Computed values

VASP (PBEsol, Makov-Payne) predicts that threefold oxygen vacancy next to both dopants in (Nb, Sr) co-doped HfO2 at Δμ(O) = −4 eV has a depth of the first electron of 1.54 eV, a correlation energy U of 0.478 eV and a binding energy of 1.98 eV.